DFT results

Q: What does PBE give for GeO4Si (space group Cmmm) (uniaxially strained by +1% along [100])?
A: The total (electronic + ionic) dielectric constant is 13.9.

Q: What does PBEsol give for Ba3SrTe4 (space group Pm-3m) (+2% uniaxial strain along [110])?
A: The total (electronic + ionic) dielectric constant is 13.4.

Experimentally, SiO2 (amorphous, fused quartz) has a static permittivity of 3.9 (at 1 MHz).
Task: estimate the PBEsol result for silicon dioxide (SiO2) (space group I41/amd).
Answer: total (electronic + ionic) dielectric constant 8.9

When CsH2PO4 (P21/m) is measured, the static permittivity is 6.15 (285 K, at 9.5 GHz).
Q: What does r2SCAN give for ferroelectric CDP?
A: The total (electronic + ionic) dielectric constant is 5.8.

Measurements on HfO2 (phase not stated) find a static permittivity of 25 (298 K).
Task: estimate the r2SCAN result for hafnium dioxide (HfO2) (space group P42/nmc) (remark: doubtful: two programs disagree under PBEsol).
Answer: total (electronic + ionic) dielectric constant 120.6

Experimentally, LaYO3 (Pnma) has a static permittivity of 29 (film, La2O3 and Y2O3 combined 1:1).
Task: estimate the PBEsol result for lanthanum yttriate (LaYO3) (space group P3m1) (at 5 GPa).
Answer: total (electronic + ionic) dielectric constant 19.3

Q: What does PBEsol give for B2CS (space group R3m) (at 4.5 GPa)?
A: The total (electronic + ionic) dielectric constant is 10.1.

Q: What does PBE give for O4SiSn (space group Cc)?
A: The total (electronic + ionic) dielectric constant is 4.5.

In experiments on AlN (P63mc), the static permittivity is 8.5 (wurtzite, approximate).
Q: What does r2SCAN+D3(BJ) give for aluminium nitride (AlN)?
A: The total (electronic + ionic) dielectric constant is 8.1.

As measured, unstrained MgS (rock salt, Fm-3m) has a static permittivity of 11.
Task: estimate the r2SCAN result for magnesium sulphide (MgS) (space group P63mc) ((0001) in-plane biaxial strain of +2%).
Answer: total (electronic + ionic) dielectric constant 6.5

Task: estimate the r2SCAN result for InN4ScY2 (space group Cm) ((001) in-plane biaxial strain of -1%).
Answer: total (electronic + ionic) dielectric constant 49.6

Q: What does PBE give for Ba2ZrSnO6 (space group Fm-3m)?
A: The total (electronic + ionic) dielectric constant is 28.0.

Task: estimate the PBE result for BrCs2H (space group P4/mmm).
Answer: total (electronic + ionic) dielectric constant 22.4

Task: estimate the PBEsol result for C4GeSi3 (space group P3m1) ((0001) in-plane biaxial strain of +1.5%).
Answer: total (electronic + ionic) dielectric constant 10.9

Task: estimate the r2SCAN result for AlAs2Ga2P (space group P3m1) ((11-20)-plane biaxial strain: +1.5%, cell clamped out of plane) (remark: doubtful).
Answer: total (electronic + ionic) dielectric constant 12.2

Measurements on SiC (F-43m) find a static permittivity of 9.7 (3C, 300 K).
Task: estimate the RPBE result for 3C-carborundum (space group F-43m).
Answer: total (electronic + ionic) dielectric constant 10.4

Experiment gives unstrained NaBr (NaCl type, Fm-3m) a static permittivity of 6.4 (infrared reflectivity oscillator fit).
Q: What does PBEsol+D3(BJ) give for B1 sodium bromide (uniaxially strained by +3% along [001])?
A: The total (electronic + ionic) dielectric constant is 6.2.

Task: estimate the PBEsol result for CdS4Y2 thiospinel ((001) in-plane biaxial strain of -1.5%) (remark: doubtful).
Answer: total (electronic + ionic) dielectric constant 14.3

Q: What does PBEsol give for delafossite CuO2Sc (space group R-3m) (at 4.5 GPa)?
A: The total (electronic + ionic) dielectric constant is 12.8.

Experiment gives Mg2SiO4 (forsterite, Pnma) at ambient pressure a static permittivity of 6.2 (at 1 MHz).
Q: What does PBEsol give for alpha-dimagnesium silicate (at 4.5 GPa)?
A: The total (electronic + ionic) dielectric constant is 6.7.

Q: What does PBEsol give for HgMg3S2Se2 (space group P3m1) (remark: doubtful)?
A: The total (electronic + ionic) dielectric constant is 9.5.

Q: What does PBE+D3(BJ) give for 3R-tungsten disulphide (space group R3m) (at 4.5 GPa)?
A: The total (electronic + ionic) dielectric constant is 13.0.

Task: estimate the r2SCAN result for Cd2S4SeZn3 (space group R3m).
Answer: total (electronic + ionic) dielectric constant 9.1

In experiments on unstrained Ba0.5Sr0.5TiO3 (alloy, Pm-3m), the static permittivity is 1164 (ceramic, 298 K).
Q: What does PBEsol give for BST 50/50 (BaSrTi2O6) (space group P4mm) ((001) in-plane biaxial strain of -1.5%)?
A: The total (electronic + ionic) dielectric constant is 91.3.

As measured, BaTiO3 (trigonal perovskite, R3m) at ambient pressure has a static permittivity of 500 (173 to 203 K, approximate, below 100 MHz).
Q: What does PBE give for rhombohedral BaTiO3 (space group R3m) (at 10 GPa)?
A: The total (electronic + ionic) dielectric constant is 101.7.

Task: estimate the PBE+D3(BJ) result for zirconium trisulphide (ZrS3) (space group P21/m) (remark: doubtful).
Answer: total (electronic + ionic) dielectric constant 11.2

Q: What does PBEsol give for HfO4Sn (space group Cmmm) ((001) in-plane biaxial strain of -1.5%)?
A: The total (electronic + ionic) dielectric constant is 16.9.

Task: estimate the PBE result for AlGaP2 (space group P3m1).
Answer: total (electronic + ionic) dielectric constant 11.5

Task: estimate the PBEsol result for Li2O2Pd (space group Immm).
Answer: total (electronic + ionic) dielectric constant 11.7

Task: estimate the PBE result for BeSe2Zn (space group P3m1) ([0001], [11-20] shear strain component = +4.5%).
Answer: total (electronic + ionic) dielectric constant 9.1

Task: estimate the PBE+D3(BJ) result for SSeSn (space group P-3m1) ((0001)-plane biaxial strain: -2.4%, cell clamped out of plane) (remark: doubtful).
Answer: total (electronic + ionic) dielectric constant 17.8

Task: estimate the PBE result for Al2BIn3N6 (space group P31m) (uniaxially strained by +0.5% along [0001]) (remark: doubtful).
Answer: total (electronic + ionic) dielectric constant 13.9